Calculated properties

Compound	Case	Functional	Remark	Result
a Ga dangling bond (backed by three N) near the interface of SiO2 on GaN(1-100)	0.7 Å into the GaN from interface 2, total charge 0, reaction: Ga• + HF → Ga-F + H	LC-ωPBE	one path at one site in one model; an end point may not be fully relaxed; more than one step, with one saddle converged; not checked against measurements	energy of the transition state relative to the neutral dangling bond alone and HF in the gas 1.86 eV
dangling bond on a Si atom bonded to three O atoms, near the interface of nitrided SiO2 on Si0.75Ge0.25(110) strained to Si	6.1 Å into the amorphous SiO2 from interface 1, total charge 0, reaction: Si• + HF → Si-F + H	r2SCAN meta-GGA	one path at one site in one model; the released atom ends up bonded, not free; not checked against measurements	energy of the transition state relative to the neutral dangling bond alone and HF in the gas 0.54 eV; energy of the final state relative to the neutral dangling bond alone and HF in the gas -2.06 eV